Simulation summary

formula, space group, case, functional, remark, result
Pd5NiGe4, #6, -, SevenNet-l3i5 (machine-learned potential), -, V/N 15.8 Å^3/atom
manganese monosulfide (MnS), #186, with the lattice vectors of MgS, LDA+SOC, -, net magnetization 2.45 μB/atom
Pd6Si, #123, pressurized to 2 GPa, r2SCAN+SOC, -, V/N 14.9 Å^3/atom
Mn2Fe2Pd3, Imm2, -, r2SCAN, doubtful: it relaxed to a cell whose proportions differ from the given one's by over 8%, "near-Fermi-level density of states (DOS, window half-width ≈ 0.2 eV) 0.486 states/eV per atom; spin polarization near the Fermi level -40.66 %; largest single-site spin moment (m_max) 3.979 μB"
calcium pyroantimonate (Ca2Sb2O7), #4, -, r2SCAN+D3(BJ)-ATM, -, m_h* (harmonic average over directions) 2.741 mₑ
CaFeTeO6, #149, ↑↑ spin arrangement, r2SCAN, doubtful: the cell isn't fully relaxed, net magnetization 0.22 μB/atom
ThBi, #194, -, r2SCAN+SOC, -, Debye temperature from elastic constants 165.5 K
Ti3Se2Te4, #187, -, HSE06, doubtful, theoretical smallest direct gap 0.708 eV